Task: estimate the r2SCAN meta-GGA result for hexagonal NbHf2B6 (space group P6/mmm).
Answer: L* 74, a* value -1, b* (CIELAB color) -1 and C* 1

Task: estimate the r2SCAN meta-GGA result for orthorhombic ordered Sr2.5Ca0.5AlO4F (space group Fmm2).
Answer: Al quadrupolar coupling constant CQ (absolute value) 5.73 MHz, highest ν_NQR(Al) 1.71 MHz, Vzz(F) -0.99 ×10²¹ V/m² and quadrupole asymmetry parameter for fluorine 0.22

Task: estimate the r2SCAN meta-GGA result for rhombohedral YLa3O6 (space group R-3).
Answer: energy offset between the first and second valence bands 0.00 eV

Q: What does r2SCAN meta-GGA give for monoclinic InCdLiO3 (space group P2_1/m)?
A: The average QTAIM atomic volume of Li is 3.4 Å³, the average QTAIM atomic volume of Cd is 15.0 Å³, the average QTAIM atomic volume of In is 11.5 Å³ and the average QTAIM atomic volume of O is 14.1 Å³.

Q: What does r2SCAN meta-GGA give for HfNbPt4 (space group C2/m)?
A: The Im ε_inter at ħω = 3 eV is 25 and the Im ε_inter at ħω = 5 eV is 13.

Task: estimate the r2SCAN meta-GGA result for tetragonal CuPdTi4 (space group P4/mmm).
Answer: occupation n_3d per Ti atom 2.9, barycentre of the filled part of the Ti 3d band referenced to the Fermi energy -1.37 eV, occupation n_4d per Pd atom 9.3, barycentre of the filled part of the Pd 4d band referenced to the Fermi energy -3.71 eV, occupation n_3d per Cu atom 9.7 and barycentre of the filled part of the Cu 3d band referenced to the Fermi energy -3.48 eV

Q: What does r2SCAN meta-GGA give for orthorhombic Mg3K2SiP4 (space group C222)?
A: The ΔHf is -0.69 eV per atom.

Q: What does r2SCAN+U give for monoclinic MoInCa2O6 (space group C2/m)?
A: The average spin moment per Mo atom including induced moments is 1 μB.

Task: estimate the HSE06 hybrid DFT result for C15H14N2OS (space group P-1).
Answer: theoretical energy band gap 3.60 eV

Q: What does r2SCAN meta-GGA give for Ca10(PO4)6Te (space group P-3)?
A: The energy offset between the first and second valence bands is 0.00 eV.

Q: What does HSE06 hybrid DFT give for orthorhombic MgBaHF3 (space group Cmcm)?
A: The theoretical energy band gap is 6.06 eV.

Q: What does r2SCAN meta-GGA give for rhombohedral MgK4F6 (space group R-3c)?
A: The energy offset between the first and second valence bands is 0.00 eV.

Q: What does r2SCAN meta-GGA give for tetragonal Rh2RuTa3 (space group P4/mmm)?
A: The D(EF) is 0.91 per eV per atom.

Q: What does r2SCAN+rVV10 give for K2ThSnS4 (space group P2/m)?
A: The electron effective mass for density of states calculations is 1.3 m_e, the 300 K effective density of conduction-band states NC is 3.6e+19 cm⁻³, the gap to the next-higher conduction band is 0.46 eV, the effective mass of holes is 0.69 m_e, the hole DOS mass mdh is 1.0 m_e and the Nv at 300 K is 2.5e+19 cm⁻³.

Q: What does r2SCAN meta-GGA give for tetragonal Pd2BaAsP (space group I4/mmm)?
A: The R(450 nm) is 34 %, the R(550 nm) is 40 %, the R(633 nm) is 41 % and the R(650 nm) is 41 %.

Q: What does r2SCAN meta-GGA give for Mn2RuPt9 (space group P4/mmm)?
A: The unscreened plasma frequency is 5.09 eV, the vF,rms is 4.73 ×10⁵ m/s, the λ × ρ0 is 10.4 ×10⁻¹⁶ Ω m², the minimum unscreened plasma frequency is 4.32 eV, the ωp,max is 5.44 eV and the ρλ product along the best axis is 9.22 ×10⁻¹⁶ Ω m².

Q: What does r2SCAN+U give for MnTi(PO4)2 (space group R3)?
A: The avg. Bader charge (Mn) is 1.64 e, the avg. Bader charge (Ti) is 2.49 e, the avg. Bader charge (P) is 3.90 e and the avg. Bader charge (O) is -1.49 e.

Q: What does r2SCAN meta-GGA give for TiCoIrGa (space group F-43m)?
A: The occupation n_3d per Ti atom is 2.9, the barycentre of the filled part of the Ti 3d band referenced to the Fermi energy is -2.77 eV, the occupation n_3d per Co atom is 7.8, the barycentre of the filled part of the Co 3d band referenced to the Fermi energy is -2.30 eV, the occupation n_5d per Ir atom is 8.0 and the barycentre of the filled part of the Ir 5d band referenced to the Fermi energy is -3.53 eV.

Task: estimate the r2SCAN meta-GGA result for tetragonal PtPd2LaP (space group P4/nmm) (remark: metallic, and in good metals electrons carry most of the heat).
Answer: Pugh's ductility index (B/G) 2.77, longitudinal wave velocity 4.44 km/s, shear wave velocity 2.19 km/s, average speed of sound 2.46 km/s, θ_Debye 277 K and κph,min 0.70 W m⁻¹ K⁻¹

Q: What does r2SCAN+rVV10 shifted to the HSE06 gap give for triclinic AgSr2BaCl8 (space group P-1)?
A: The n (λ = 589 nm, E at 48° to b) is 1.76, the index of refraction at 589 nm for light polarized 36° from the c-axis is 2.12 and the n (λ = 589 nm, E at 46° to b) is 2.34.

Task: estimate the r2SCAN+rVV10 result for RbTlZn2Br6 (space group C2/c).
Answer: Vzz(Zn) -4.18 ×10²¹ V/m², quadrupole asymmetry parameter for zinc 0.81, Zn quadrupolar coupling constant CQ (absolute value) 12.3 MHz and highest ν_NQR(Zn) 3.37 MHz

Q: What does r2SCAN meta-GGA give for Mo5C2 (space group C2/c)?
A: The ΔHf is -0.06 eV per atom.

Q: What does r2SCAN meta-GGA give for tetragonal In2Pt9Sb (space group P4/mmm)?
A: The product of resistivity and electron mean free path along the least favourable axis is 24.9 ×10⁻¹⁶ Ω m².

Task: estimate the r2SCAN meta-GGA result for tetragonal Ga7NiLa2 (space group P-4m2).
Answer: Im ε_inter at ħω = 0.5 eV 69, Im ε_inter at ħω = 0.75 eV 59, Im ε_inter at ħω = 1 eV 42, Im ε_inter at ħω = 1.25 eV 36, Im ε_inter at ħω = 1.5 eV 39 and Im ε_inter at ħω = 2 eV 26

Task: estimate the r2SCAN meta-GGA result for rhombohedral Pd2IrRh (space group R3m).
Answer: ΔHf 0.06 eV per atom

Task: estimate the r2SCAN meta-GGA result for monoclinic SnMn2S4 (space group P2/m).
Answer: Mn 3d projected DOS at the Fermi level (states/eV per Mn atom) 0.17, Sn 5s projected DOS at the Fermi level (states/eV per Sn atom) 0.14, Sn 5p projected DOS at the Fermi level (states/eV per Sn atom) 0.029 and S 3p projected DOS at the Fermi level (states/eV per S atom) 0.21

Q: What does r2SCAN+rVV10 give for C14H9F5N2O2 (space group P21)?
A: The mean atomic volume is 9.7 Å³ per atom.

Task: estimate the r2SCAN meta-GGA result for tetragonal Pt3RhBa2Ge4 (space group P-4m2).
Answer: unscreened plasma frequency 4.10 eV, vF,rms 4.91 ×10⁵ m/s, λ × ρ0 15.1 ×10⁻¹⁶ Ω m², minimum unscreened plasma frequency 2.34 eV, ωp,max 4.74 eV and ρλ product along the best axis 11.0 ×10⁻¹⁶ Ω m²

Task: estimate the r2SCAN+rVV10 result for Li2PuAt6 (space group P-31m).
Answer: ΔHf -1.00 eV per atom

Task: estimate the r2SCAN meta-GGA result for rhombohedral Pd9La2Sr (space group R-3m).
Answer: La quadrupolar coupling constant CQ (absolute value) 14.9 MHz and highest ν_NQR(La) 3.19 MHz

Q: What does r2SCAN meta-GGA give for tetragonal Fe2Ag2Sr3O5Se2 (space group I4/mmm)?
A: The Vzz(Ag) is -2.38 ×10²¹ V/m², the quadrupole asymmetry parameter for silver is 0.00, the Vzz(Fe) is 4.24 ×10²¹ V/m², the quadrupole asymmetry parameter for iron is 0.00, the Vzz(Se) is 17.6 ×10²¹ V/m² and the quadrupole asymmetry parameter for selenium is 0.00.

Task: estimate the r2SCAN meta-GGA result for monoclinic Zn4Pt2Y3 (space group C2/m).
Answer: Y 4d projected DOS at the Fermi level (states/eV per Y atom) 0.92, Pt 5d projected DOS at the Fermi level (states/eV per Pt atom) 0.17 and Zn 3d projected DOS at the Fermi level (states/eV per Zn atom) 0.008